First-principles data

According to rev-vdW-DF2, the band of the Si-N stretch of NH bonded to two Si (mixed with the Si-N stretch of NH2 bonded to Si; one mode per cell) at the reacting site after the step N-H* + Hf(NMe2)4 → N-Hf(NMe2)3* + HNMe2 on amorphous Si<sub>3</sub>N<sub>4</sub> with 4.3 NH<sub>2</sub>/nm² and 4.3 NH/nm² (supercell cross-section 1.2 nm²) (remark: one small patch, and a learned potential made the glass; the product may have lower forms) has a bond length averaged over the stretching bonds of 1.726 Å. According to rev-vdW-DF2, the band of the O-H stretch of weakly hydrogen-bonded OH bonded to Hf and Si (one mode per cell) at the reacting site after the step O-HfCl3* + tBuOH → O-HfCl2(OtBu)* + HCl (earlier: HfCl4 binds at O-H and loses Cl as HCl) on hydroxylated (101) face of α-cristobalite SiO<sub>2</sub> with 4.9 OH nm⁻² present as single silanols (supercell cross-section 1.6 nm²) (remark: the product may have lower forms) has a bond length averaged over the stretching bonds of 0.985 Å. At the r2SCAN+rVV10 level, the band of the Ge-Si stretch of SiH2 bonded to Cl and Ge (one mode per cell) at the reacting site after the step SiH3Cl(g) → SiH2Cl* + H* (at neighbouring atoms of two dimers in one row (bare Si and bare Ge)) on bare silicon (001) surface with a 2×1 reconstruction (supercell cross-section 2.4 nm²) (remark: the product may have lower forms) shows a bond length averaged over the stretching bonds of 2.367 Å and a Cartesian IFC between the bonded atoms in the bond direction of 8.9 eV/Å². According to r2SCAN+rVV10, the band of the C-C stretch of CH3 bonded to C (2 modes per cell) at the reacting site after the step O-H* + GaEt3 → O-GaEt2* + C2H6 on hydroxylated monoclinic HfO<sub>2</sub>(-111) slab carrying 2.3 bridging and 2.3 terminal OH groups per square nanometer (supercell cross-section 1.3 nm²) (remark: the product may have lower forms) has a bond length averaged over the stretching bonds of 1.530 Å, a Cartesian IFC between the bonded atoms in the bond direction of 17.9 eV/Å² and a proportion of the band due to the named motion of 75 %. At the PBEsol level, the band of the W-F stretch of F bonded to W (mixed with the bend of OH bonded to two Zn; the lower in wavenumber of 2 such; one mode per cell) at the reacting site before the step O-H* + O-WF5* → (O)2WF4* + HF (earlier: WF6 binds at O-H and loses F as HF) on a-InGaZnO<sub>4</sub> terminated by OH at an areal density of 6.9 nm⁻² (supercell cross-section 1.2 nm²) (remark: one small patch, and a learned potential made the glass) shows a bond length averaged over the stretching bonds of 1.913 Å.